formula; symmetry; case; experiment; method; remark; formation energy from the elements [eV atom⁻¹]
Hf2MoN5Ti2; No. 44; -; -; MACE-MPA-0 (machine-learned potential); -; -1.5
CrMo2N6Ta3; No. 156; -; -; PET-OMat-S (machine-learned potential); -; -0.7
CoFe2Pt; No. 63; -; -; GGA-PBEsol; -; 0.0
AgCoF4; P213; -; -; PBE+U; -; -1.6
Mo3NbS8; No. 187; -; -; GGA-PBE; doubtful: it includes the strain energy of another functional's geometry; -0.9
N2SSiSr6; No. 123; -; -; GGA-PBEsol; -; -0.8
KNaS6Ta2; No. 123; -; -; RPBE; -; -1.0
GePd3Si2Ti3; No. 189; -; -; SCAN; doubtful: it includes the strain energy of another functional's geometry; -0.9
ordered In0.75Ga0.25As; No. 156; -; -; PBE+D3(BJ); doubtful: it includes the strain energy of another functional's geometry; -0.2
cubic cadmium titanate; -; -; CdTiO3 (hexagonal, R-3): formation enthalpy -1186.6 kJ/mol (298 K); MACE-MPA-0 (machine-learned potential); -; -2.2
silver niobate; No. 63; -; -; GGA-PBEsol; -; -1.9
Cl6K3La; No. 225; -; -; GGA-PBEsol; -; -2.1
BiFeLa; No. 62; -; -; GGA-PBE; -; -0.3
GaLu3O6; No. 146; -; -; MACE-MPA-0 (machine-learned potential); -; -3.3
Y2ScAlN4; R3m; -; -; GGA-PBEsol; -; -1.7
Nb2W2S4Te3Se; -; sheet; -; r²SCAN; doubtful: it includes the strain energy of another functional's geometry; -0.7
Cl4CsLu; No. 166; -; -; SevenNet-l3i5 (machine-learned potential); -; -2.1
ordered NaMg0.5Cd0.5; No. 194; -; -; vdW-DF-cx; -; 0.0
LaLuAl2O6; P4/mmm; -; -; GGA-PBE; -; -3.2
InO3Sc; No. 194; -; -; DFT-LDA; -; -3.0
Co2Fe3Pd; No. 164; -; -; SevenNet-0 (machine-learned potential); -; 0.0
AlPtY; No. 189; -; -; PET-OMat-S (machine-learned potential); -; -1.1
AlLa2LuO6; No. 156; -; -; GGA-PBE; -; -3.1
KSb2; No. 227; -; -; optB88-vdW; doubtful; -0.3
Al3As3InSb; No. 46; -; -; SevenNet-0 (machine-learned potential); -; -0.3
CsGe3P3; No. 26; -; -; SevenNet-l3i5 (machine-learned potential); doubtful: it relaxed to a cell whose proportions differ from the given one's by over 8%; -0.2
ordered ZnSe0.5Te0.5; No. 160; -; -; PBE+D2; doubtful: it includes the strain energy of another functional's geometry; -0.5
N2NbZr; No. 141; -; -; PET-MAD-S 1.6 (machine-learned potential); -; -1.5
Hf2O8RuTi; No. 21; -; -; DFT-LDA; doubtful: it includes the strain energy of another functional's geometry; -3.2
PbZn2; No. 194; -; -; GGA-PBEsol; -; 0.1
AlCu2GaO4; No. 164; -; -; MACE-MPA-0 (machine-learned potential); -; -1.8
SSeZr; No. 10; -; -; r2SCAN+rVV10; doubtful: it includes the strain energy of another functional's geometry; -1.7